First-principles data

Ni2PtAl5 (space group Imm2) | HSE06 | average DOS within approximately ±0.2 eV of the Fermi level 0.247 states/eV per atom
hexagonal nickel disulfide (space group P63mc) | r2SCAN+D3(BJ) | average DOS within approximately ±0.2 eV of the Fermi level 0.307 states/eV per atom | G_VRH 28.60 GPa | E_VRH 73.13 GPa | elastic tensor component C11 193.0 GPa | elastic tensor component C12 71.49 GPa | elastic tensor component C13 24.38 GPa